Calculated properties

- barium hafnium zirconium oxide (Ba3Hf2ZrO9) (P-3m1), calculated at 600 K: r²SCAN phonon thermal conductivity 3.0 W/m·K, lattice thermal conductivity without isotope scattering 3.0 W/m·K, lattice thermal conductivity at a grain size of 100 nm 2.6 W/m·K, phonon thermal diffusivity 1.1 mm²/s, constant-volume volumetric heat capacity ρc_v 2.68 MJ/(m³ K), Cv-weighted anharmonic phonon linewidth as % of frequency 5.9
- germanium(IV) sulfide (Ibam), calculated at 600 K: r2SCAN+rVV10 median heat-carrier MFP 9.6 nm, median velocity of the phonons responsible for heat conduction 5.2 km s⁻¹, median relaxation time of heat-carrying phonons 2.1 ps
- Ba2Zn2O2TeSe (P3m1): r²SCAN specific heat cv at 298 K 0.285 J g⁻¹ K⁻¹
- hafnium(IV) nitride (C2/m), free holes: HSE06 + spin-orbit coupling thermopower S with 1e+18 carriers/cm³ at room temperature 588 μV K⁻¹, thermopower S with 1e+19 carriers/cm³ at room temperature 391 μV K⁻¹, thermopower S with 1e+20 carriers/cm³ at room temperature 200 μV K⁻¹, thermopower S with 1e+21 carriers/cm³ at room temperature 59 μV K⁻¹
- zirconium ruthenium palladium antimonide (Zr2RuPdSb2) (I-42d), calculated at 300 K: r²SCAN 3rd-order/2nd-order force ratio in percent for thermal displacements with classical statistics 13, 100 × τ_4ph⁻¹/τ_total⁻¹ for heat-carrying modes 4, coherences' conductivity κC as a percentage of total lattice thermal conductivity 3
- LaHBr2 (P63/mmc), calculated at 300 K: r2SCAN+rVV10 phonon thermal conductivity 6.4 W/m·K, lattice thermal conductivity without isotope scattering 6.5 W/m·K, lattice thermal conductivity at a grain size of 100 nm 4.1 W/m·K, phonon thermal diffusivity 5.0 mm²/s, constant-volume volumetric heat capacity ρc_v 1.29 MJ/(m³ K), Cv-weighted anharmonic phonon linewidth as % of frequency 0.98
- BaTaV2O8 (P1): r2SCAN+U and HSE06 largest ωLO among the polar modes 984 cm⁻¹
- Sr10O(PO4)6 (P3): r²SCAN max. electronic part of the linear EO coefficient r 0.70 pm/V
- cadmium zinc selenide (CdZn4Se5) (R3m): r²SCAN largest ωLO among the polar modes 245 cm⁻¹
- Al2SiS (I-42d), electrons in the conduction band: HSE06 + spin-orbit coupling thermopower S with 1e+18 carriers/cm³ at room temperature -420 μV K⁻¹, thermopower S with 1e+19 carriers/cm³ at room temperature -231 μV K⁻¹, thermopower S with 1e+20 carriers/cm³ at room temperature -87 μV K⁻¹, thermopower S with 1e+21 carriers/cm³ at room temperature -28 μV K⁻¹
- anti-Ruddlesden-Popper Ca4Sb2O (I4/mmm): r2SCAN + spin-orbit coupling undoped conductivity σ divided by scattering time τ at 600 K 0.00011 ×10¹⁸ per Ω m s, undoped conductivity σ divided by scattering time τ at 900 K 0.0062 ×10¹⁸ per Ω m s
- β-gallium(III) oxide: r²SCAN temperature derivative of the conduction band minimum energy at room temperature without thermal expansion -0.22 meV/K, fixed-lattice zero-point renormalisation of the conduction band edge -143 meV, conduction band edge shift at room temperature (fixed lattice) -178 meV
- calcium zinc tin oxide (Ca2ZnSnO5) (Cmc21), calculated at 600 K: r²SCAN phonon thermal conductivity 2.3 W/m·K, lattice thermal conductivity without isotope scattering 2.3 W/m·K, lattice thermal conductivity at a grain size of 100 nm 2.1 W/m·K, phonon thermal diffusivity 0.73 mm²/s, constant-volume volumetric heat capacity ρc_v 3.09 MJ/(m³ K), Cv-weighted anharmonic phonon linewidth as % of frequency 5.6
- MnSi(BO3)2 (R-3): r2SCAN+U highest lattice vibrational frequency 1427 cm⁻¹, highest longitudinal-optic mode frequency at the Brillouin zone centre 1427 cm⁻¹, first moment of the normalized phonon density of states 594 cm⁻¹, Debye temperature from the mean lattice vibrational frequency 1139 K, widest phononic band gap 244 cm⁻¹, zero-point energy 110.4 meV atom⁻¹
- KYSiS4 (P21), electrons in the conduction band: HSE06 + spin-orbit coupling (S²σ/τ)_max at room temperature 6.9 ×10¹⁰ W/(m K² s), (S²σ/τ)_max at T = 600 K 12 ×10¹⁰ W/(m K² s), (S²σ/τ)_max at T = 900 K 15 ×10¹⁰ W/(m K² s)
- InAl2F9 (P321), at 600 K: r²SCAN median heat-carrier MFP 4.2 nm, median velocity of the phonons responsible for heat conduction 2.6 km s⁻¹, median relaxation time of heat-carrying phonons 1.5 ps
- cadmium indium iodide (CdIn4I6) (P4/mnc): r2SCAN+rVV10 percent expansion of the a axis for 1% volume expansion 0.38, percentage change in lattice constant c for a volume change of 1% 0.24
- CrB-type SrGe (Cmcm), Sr 3d core level, reference: strontium, in space group 225: r²SCAN core-electron binding energy (CEBE) measured from the Fermi level 133.45 eV, core-level binding energy shift -0.75 eV, initial-state term of the binding energy shift ΔEB -0.84 eV, relaxation contribution to the binding energy shift 0.09 eV
- α-lanthanum disulfide, electrons in the conduction band: r2SCAN + spin-orbit coupling (remark: The undoped crystal's own electrons and holes change the coefficient by 10 μV/K or more up to 10¹⁸ per cm³ at 900 K, and the second set's often at heavier doping and lower temperature too. Those values hang on the gap, and on giving electrons and holes the same relaxation time. r2SCAN usually makes a gap too narrow. HSE06 gives these bands a gap of 1.33 eV) (S²σ/τ)_max at room temperature 2.9 ×10¹⁰ W/(m K² s), (S²σ/τ)_max at T = 600 K 7.9 ×10¹⁰ W/(m K² s), (S²σ/τ)_max at T = 900 K 14 ×10¹⁰ W/(m K² s)
- tantalum molybdenum oxide (TaMoO4) (Cmmm): PBEsol+U (remark: has imaginary modes) optical permittivity ε_opt 6.10, refractive index 2.47, n_max − n_min 0.385, electronic zero-frequency reflectivity R(0) 0.179, αel 10.7 Å³ per formula unit, largest ωLO among the polar modes 802 cm⁻¹
- yavapaiite-type BaHf(PO4)2: HSE optical permittivity ε_opt 2.72, refractive index 1.65, n_max − n_min 0.019, electronic zero-frequency reflectivity R(0) 0.060, αel 15.6 Å³ per formula unit
- Ca5N2S2 (C2/m), calculated at 600 K: r²SCAN wavenumber below which modes carry 50% of the heat in a polycrystal with 100 nm grains 82 cm⁻¹, wavenumber below which modes carry 90% of the heat in a polycrystal with 100 nm grains 252 cm⁻¹
- KIn3Cr2O8(OH)6 (R-3m): r²SCAN vibrational free energy F_vib at T = 50 K 124 meV atom⁻¹, vibrational free energy F_vib at T = 100 K 122 meV atom⁻¹, vibrational free energy F_vib at T = 200 K 113 meV atom⁻¹, vibrational free energy F_vib at T = 298 K 97 meV atom⁻¹, vibrational free energy F_vib at T = 600 K 17 meV atom⁻¹, vibrational free energy F_vib at T = 1000 K -137 meV atom⁻¹
- SbP5 (Cm): r2SCAN+rVV10 and r2SCAN elastic tensor component C11 43.5 GPa, elastic tensor component C12 34.4 GPa, elastic tensor component C13 4.7 GPa, elastic tensor component C22 158 GPa, elastic tensor component C23 9.2 GPa, elastic tensor component C33 15.2 GPa